Calculated properties

DFT (r2SCAN) gives Fe<sub>2</sub>NiB (Pnma, No. 62) a single-crystal elastic constant C44 of 89.2 GPa, a single-crystal elastic constant C55 of 98.5 GPa and a single-crystal elastic constant C66 of 132 GPa.
DFT (r2SCAN) gives NaCdPO<sub>4</sub> (Pnma, No. 62) a single-crystal elastic constant C11 of 118 GPa, a single-crystal elastic constant C12 of 71.5 GPa, a single-crystal elastic constant C13 of 63.0 GPa, a single-crystal elastic constant C22 of 145 GPa, a single-crystal elastic constant C23 of 58.6 GPa and a single-crystal elastic constant C33 of 141 GPa.
r2SCAN+rVV10 gives C<sub>6</sub>H<sub>5</sub>AsN<sub>2</sub>S<sub>2</sub> (P-1, No. 2) a single-crystal elastic constant C44 of 3.7 GPa, a single-crystal elastic constant C55 of 5.6 GPa, a single-crystal elastic constant C66 of 10.2 GPa, a single-crystal elastic constant C14 of -0.7 GPa, a single-crystal elastic constant C15 of -1.3 GPa and a single-crystal elastic constant C16 of 1.3 GPa.
DFT (r2SCAN) predicts that Ti<sub>5</sub>WPd<sub>4</sub> (P4/mmm, No. 123) has a single-crystal elastic constant C11 of 188 GPa, a single-crystal elastic constant C12 of 151 GPa, a single-crystal elastic constant C13 of 153 GPa, a single-crystal elastic constant C33 of 181 GPa, a single-crystal elastic constant C44 of 60.2 GPa and a single-crystal elastic constant C66 of 52.3 GPa.
DFT (r2SCAN) gives ZrCu<sub>6</sub>Al<sub>6</sub> (Immm, No. 71) a single-crystal elastic constant C11 of 224 GPa, a single-crystal elastic constant C12 of 70.1 GPa, a single-crystal elastic constant C13 of 92.6 GPa, a single-crystal elastic constant C22 of 298 GPa, a single-crystal elastic constant C23 of 57.1 GPa and a single-crystal elastic constant C33 of 270 GPa.
r2SCAN+U gives Ag<sub>2</sub>Ni<sub>3</sub>F<sub>8</sub> (C2/m, No. 12) a single-crystal elastic constant C44 of 20.3 GPa, a single-crystal elastic constant C55 of 16.6 GPa, a single-crystal elastic constant C66 of 7.0 GPa, a single-crystal elastic constant C15 of 5.1 GPa, a single-crystal elastic constant C25 of 0.5 GPa and a single-crystal elastic constant C35 of 7.8 GPa.
DFT (r2SCAN) predicts that Bi<sub>6</sub>MgO<sub>4</sub>(PO<sub>4</sub>)<sub>4</sub> (P-1, No. 2) has a single-crystal elastic constant C45 of 12.0 GPa, a single-crystal elastic constant C46 of 3.9 GPa and a single-crystal elastic constant C56 of 5.7 GPa.
r2SCAN+rVV10 predicts that Ba<sub>2</sub>AlTe<sub>4</sub> (P2<sub>1</sub>/m, No. 11) has a single-crystal elastic constant C11 of 42.3 GPa, a single-crystal elastic constant C12 of 14.0 GPa, a single-crystal elastic constant C13 of 22.6 GPa, a single-crystal elastic constant C22 of 78.5 GPa, a single-crystal elastic constant C23 of 15.8 GPa and a single-crystal elastic constant C33 of 48.2 GPa.
r2SCAN+rVV10 predicts that C5H10BrN3O (P-1) has a single-crystal elastic constant C44 of 0.9 GPa, a single-crystal elastic constant C55 of 9.1 GPa, a single-crystal elastic constant C66 of 2.7 GPa, a single-crystal elastic constant C14 of -0.2 GPa, a single-crystal elastic constant C15 of -4.2 GPa and a single-crystal elastic constant C16 of 2.9 GPa.
DFT (r2SCAN) gives beta-Tm<sub>2</sub>Si<sub>2</sub>O<sub>7</sub> a single-crystal elastic constant C46 of 27.6 GPa.
r2SCAN+U gives CeCr(PO<sub>4</sub>)<sub>2</sub> (P-3, No. 147) a single-crystal elastic constant C15 of -2.6 GPa.
r2SCAN+U gives Mn<sub>2</sub>CrTaO<sub>6</sub> (R3, No. 146) a single-crystal elastic constant C11 of 343 GPa, a single-crystal elastic constant C12 of 156 GPa, a single-crystal elastic constant C13 of 139 GPa, a single-crystal elastic constant C33 of 263 GPa, a single-crystal elastic constant C44 of 101 GPa and a single-crystal elastic constant C14 of -12.8 GPa.
DFT (r2SCAN) gives Rh<sub>4</sub>Si<sub>3</sub>Sb (Pm, No. 6) a single-crystal elastic constant C46 of -0.7 GPa.
DFT (r2SCAN) predicts that BiCuO(AsO4) (P-1) has a single-crystal elastic constant C44 of 36.5 GPa, a single-crystal elastic constant C55 of 35.3 GPa, a single-crystal elastic constant C66 of 37.3 GPa, a single-crystal elastic constant C14 of 5.9 GPa, a single-crystal elastic constant C15 of 8.6 GPa and a single-crystal elastic constant C16 of -7.9 GPa.
DFT (r2SCAN) gives Mg3HfTi2N6 (C2/m) a single-crystal elastic constant C44 of 122 GPa, a single-crystal elastic constant C55 of 125 GPa, a single-crystal elastic constant C66 of 189 GPa, a single-crystal elastic constant C15 of 22.3 GPa, a single-crystal elastic constant C25 of -25.4 GPa and a single-crystal elastic constant C35 of -1.0 GPa.
DFT (r2SCAN) gives LaMg<sub>2</sub>Ir (Cmcm, No. 63) a single-crystal elastic constant C11 of 90.0 GPa, a single-crystal elastic constant C12 of 55.4 GPa, a single-crystal elastic constant C13 of 60.5 GPa, a single-crystal elastic constant C22 of 102 GPa, a single-crystal elastic constant C23 of 33.9 GPa and a single-crystal elastic constant C33 of 83.1 GPa.